Computed values

Calculations on C2Hf3N2Sr [R-3m] with r2SCAN, with independent particles yield an imaginary part of the film's refractive index at 193 nm of 1.35 and a 193 nm refractive index (RI) of the film of 2.39.
Calculations on RhSnSbO6 [Pc] with r2SCAN yield a cell volume per atom of 11.3 Å3/atom.
Calculations on F2Mg3O10S6Si4W3 [P1] with DD-r2SCANH with spin-orbit coupling yield a difference between the lowest direct and fundamental band gaps (E_dir − Eg) in DD-r2SCANH of 0.31 eV.
With HSE06, we obtain for Ba3O10Ru2 [P-1] a calculated electronic band gap of 1.67 eV.
With r2SCANh, we obtain for HgMoO6Ti [Pbcn] a calculated direct band gap of 2.99 eV, a calculated E_gap with SO coupling of 2.88 eV, a density ρ of 6.77 g/cm3 and an energy above the convex hull of competing phases of 52 meV/atom.
Calculations on Li3Lu6Ag3Mg20S32 [R32] with r2SCAN yield a density ρ of 4.08 g/cm3, an energy above the convex hull of competing phases of 22 meV/atom and an E_coh per atom of 4.32 eV/atom.
Calculations on the (0001) surface of Ti4GeB4N [P-6m2] with r2SCAN yield a surface energy of 2.72 J/m².
With r2SCAN, we obtain for PS2Tb3 [Immm] a formation enthalpy of -2.22 eV/atom.
Calculations on BaCrO6Te [C2] with r2SCAN yield a largest local moment of 1.64 μB, a spontaneous magnetization of 0.00 T and an E(lowest non-FM order) − E(FM) of -4 meV per magnetic atom.
Calculations on MgOY [Cmce] with r2SCAN yield a degree of cancellation of the positive thermal expansivity contribution by negative-γ phonon modes at T = 300 K (r2SCAN meta-GGA) of 0.00 %.
With PBEsol, we obtain for a (30-32)-oriented surface of Al5SiY3 [P-62m] a surface energy of 1.34 J/m².
With r2SCAN, we obtain for AlF6NOZn [C2/m] a shear modulus of 31 GPa and an elastic modulus of 78 GPa.
Calculations on Nb3O8V3 [P2_1/m] with r2SCANh yield a cell volume per atom of 11.1 Å3/atom.
With perturbation theory (r2SCAN), we obtain for NaAlSn4Ge [P1] (temperature: 900, bands: hse06, carriers: holes, doping: 19) an optical dielectric constant (AMSET input) of 16.5.
With r2SCAN, we obtain for CaSbZr [P4/nmm] a cell volume per atom of 26.8 Å3/atom.
Calculations on GeMgTe2 [P3m1] with r2SCANh yield a total magnetic moment per atom of 0.00 Bohr magnetons per atom.
With r2SCAN, we obtain for OsRh3Be16Al4 [P3m1] a r2SCAN resistivity of a square wire of width 8 nm at 300 K of 47.2 μΩ·cm.
Calculations on Ac3SbO3 [Pnma] with r2SCAN yield a formation enthalpy of -3.02 eV/atom.
Calculations on O12VW6 [R-3] with r2SCAN yield a formation enthalpy of -2.05 eV/atom.
With Boltzmann equation in r2SCAN+rVV10, we obtain for As2Ga3LiSe2 [P-4m2] (temperature: 300) a direction-averaged lattice thermal conductivity κL at 300 K from dispersion-corrected r2SCAN of 18.3 W/(m·K), a worst-direction phonon thermal conductivity kph at 300 K (Boltzmann transport, r2SCAN) of 7.99 W/(m·K), a max/min LTC anisotropy at 300 K (DFT-r2SCAN + BTE) of 2.93, an average phonon linewidth-to-frequency ratio at 300 K from the Boltzmann transport equation with r2SCAN of 0.78 % and an off-diagonal share of the lattice thermal conductivity at 300 K from r2SCAN Boltzmann transport of 0.37 %.
With the bands' velocities (r2SCAN, with PBEsol's spin-orbit correction), we obtain for Ac5InTe4 [I4/m] (spin-orbit: if heavy) a ħω_p (r²SCAN) of 2.99 eV.
Calculations on Sb2SnTe4 [R-3m] with r2SCAN+rVV10 yield a formation enthalpy of -0.18 eV/atom. Experiment gives it a formation enthalpy of -140.4 kJ/mol (298 K, EMF).
Calculations on BiISr2 [R-3m] with r2SCAN+rVV10 yield a formation enthalpy of -1.47 eV/atom.
Calculations on MoO3 [I23] with r2SCAN+U yield a total magnetic moment per atom of 0.00 Bohr magnetons per atom.